Calculated properties

We ran vdW-DF-cx on AgCu2Sn [P3m1] and found that its mean magnitude of the group velocity on the Fermi surface is 10.11 10⁵ m/s. We ran hybrid DFT (HSE06) on Sr3BPO3 [P63/mmc] and found that its calculated band gap is 3.01 eV. We ran DFT (LDA) on NiAs-type chromium monotelluride ((11-20) in-plane biaxial strain of -1.2%) and found that its magnetization M is 1.74 μB per atom. As measured, unstrained CrTe (hexagonal pyrrhotite structure, P63/mmc) has a saturation moment per atom of 1.2 μB (0 K). When Fe6CoPt [P4/mmm] is calculated with DFT-PBEsol, the a is 4.043 angstrom, the lattice constant c is 5.766 angstrom, the ρ is 10.38 g cm⁻³ and the ⟨dNN⟩ is 2.461 angstrom. When wurtzite aluminum arsenide is calculated with DFT-PBE, the GH is 38.57 GPa, the E_VRH is 97.15 GPa, the elastic stiffness c11 is 124.0 GPa, the elastic stiffness c12 is 45.07 GPa and the elastic stiffness c13 is 31.52 GPa. In the lab, AlAs (F-43m) shows a shear modulus of 44 GPa and a Young's modulus of 116 GPa. When a two-dimensional crystal of Hf2TiSe6 (uniaxially strained in-plane by -1%, normal to a shortest lattice vector) is calculated with DFT-PBEsol, the ΔE vs. the undeformed cell is 0.775 meV per atom and the in-plane uniaxial stress (+ tensile, − compressive) is -0.642 N/m. We ran PET-OMat-S (machine-learned potential) on Ag2Cu3NiSn2 [Pm] and found that its GH is 28.47 GPa and its E_VRH is 77.71 GPa. When LiAgCO3 [P1] (P1 order with 67% unlike pairs) is calculated with MACE-MPA-0 (machine-learned potential) (remark: doubtful: it relaxed to a cell whose proportions differ from the given one's by over 8%), the GH is 11.65 GPa, the E_VRH is 31.08 GPa, the max. Γ phonon freq. (computed cell) is 1512 cm-1, the νH is 0.333, the vL (polycrystal) is 3.593 km/s and the vt (polycrystal) is 1.796 km/s. When LaAlH6 [R-3m] (biaxially strained by +1% in the (0001) plane, cell otherwise fixed) is calculated with hybrid DFT (HSE06), the calculated Eg^dir is 4.126 eV. We ran DFT-PBEsol on ZrNbMo2N4 [P2/m] (+0.75% biaxial strain in the (001) plane) and found that its a is 5.062 angstrom, its lattice parameter b is 2.920 angstrom, its lattice constant c is 5.746 angstrom, its ρ is 8.448 g cm⁻³, its ⟨dNN⟩ is 2.188 angstrom and its shortest bond length from N to its first coordination sphere is 2.157 angstrom. We ran r²SCANh on ordered Hf0.5Ti0.5O2 [Pmmm] and found that its calculated Eg^dir is 3.138 eV. We ran PET-OMat-S (machine-learned potential) on ordered Ta0.5Nb0.5As0.25P0.75 [Pmm2] (uniaxial [100] strain of -1.2%) and found that its mean atomic volume is 16.4 Å³ per atom.